crystal, symmetry, case, theory, lowest zone-center optical phonon frequency (negative if imaginary) [1/cm]
PtS, P4_2/mmc, biaxially strained by -1.5% in the (100) plane, r²SCAN, 108.7
V3Mo5, P4/mmm, under 4 GPa, PET-OMat-S (machine-learned potential), 67.23